Computed values

Calculations on an O atom (bonded to 1 In and 2 Ga; 3.36 Å from the defect) at an O vacancy holding one H (charge -1; as H on metal; the missing O was bonded to 2 In, 1 Ga and 1 Zn; nearest metals Zn at 1.8 Å, Ga at 1.9 Å, In at 2.0 Å, In at 2.6 Å and In at 3.8 Å) in low-density a-InGaZnO4 (ρ = 5.24 g/cm³) with LAK on r2SCAN geometries (remark: such values missed their lab check; a learned potential made the glass; it may ionize in a larger cell; metals trap two of the electrons, and in HSE06 such forms are almost never as stable as charge +1) yield a quadrupole coupling C_Q of ¹⁷O of 5.59 MHz.